First-principles data

Formula  Case  Functional  Remark  Core-level P 2p3/2 binding-energy shift (relative to P bonded to 3 Cl in gaseous PCl3) [eV]
clean Ge(100)-p(2×2) with buckled dimers  P atom (in Cl2P; bonded to 2 Cl, and to Ge of the surface) of reacted PCl3 (split into Cl2P (on Ge) and Cl (on Ge)), surface coverage 0.78 nm⁻²  PBEsol ΔSCF on r²SCAN+rVV10 geometries  not checked against measurements; other products may be lower; less sure, as electrons probably drifted into a level that the hole pulls down  -3.75